Calculations on Pt migration by the vacancy mechanism in RuAl in Pm-3m (on Ru's site, paired with a vacancy of Ru) with r2SCAN yield a Bader charge of Pt in the lowest-energy configuration of -2.40 e, a magnetic moment of Pt in the lowest-energy state of 0.0 μ_B, a relaxation volume in the lowest-energy state of -0.6 Å³, a shortest Pt–Al interatomic distance in the most stable configuration of 2.62 angstrom and a shortest Pt–Ru interatomic distance in the most stable configuration of 2.95 angstrom. With r2SCAN on r2SCAN+rVV10 geometries, we obtain for a Pt atom (bonded to 8 C) of intact adsorbed Pt(MeCp)Me3 on Si-terminated bare CoSi2(111) surface (outermost trilayer Si-Co-Si) (adsorbate coverage of 0.91 per nm²) a Pt Bader charge (ground state) of 0.48 e.